First-principles data

r2SCAN predicts that LiLaTi2O6 (Cmmm) has a highest vibration at Γ, without the longitudinal shift of 845 cm⁻¹.